formula & space group & system & method & remark & result \\
\hline
Cu2HgGeTeSSe2 & P1 & - & HISS & doubtful & calculated band-gap energy 1.06 eV \\
rhombohedral Ge$_3$Sb$_2$SeTe$_5$ & No. 160 & - & rVV10 & - & incompressibility 33 GPa \\
rhombohedral As$_2$PbS$_4$ & No. 166 & - & r2SCAN+rVV10 & - & lowest q = 0 optical phonon frequency ν$_{opt}$ (minus sign if imaginary) -59.40 cm^-1 \\
trigonal Cd$_7$HgSe$_8$ & No. 156 & - & DFT-HSE06 & - & calculated band-gap energy 1.10 eV \\
hexagonal CdCuZr & No. 187 & - & DFT (LDA) & - & density of states within about 0.2 eV of the Fermi energy 0.529 states/eV per atom; average v$_F$ 4.421 10⁵ m/s \\
Al2Te3 & Cc & at 1 GPa & DFT-r2SCAN & - & mean atomic volume 31.5 A^3/atom \\
hexagonal C$_2$Hf$_4$SbTe & No. 187 & - & rMGGAC & - & density of states within about 0.2 eV of the Fermi energy 0.289 states/eV per atom \\
orthorhombic AlAs$_5$Ga$_3$In & No. 44 & - & DFT-PBEsol & without LO-TO splitting & highest phonon wavenumber at q = 0 (without LO–TO splitting) 368 cm^-1 \\